Calculated properties

Calculations on tetragonal Sr2ZrSnO6 [P4/mbm] with r2SCAN meta-GGA yield a CBM effective mass of 0.38 mₑ.

With DFT (PBE), we obtain for trigonal Cd3Pb3S5Se [P3m1] a CBM effective mass of 0.79 mₑ.

With DFT (PBEsol), we obtain for monoclinic Li2CdSiO4 [C2/m] (under biaxial strain of +1.2% in the (001) plane) a CBM effective mass of 0.43 mₑ.

With r²SCAN+D3(BJ), we obtain for rhombohedral Al2PAs [R3m] a CBM effective mass of 0.32 mₑ.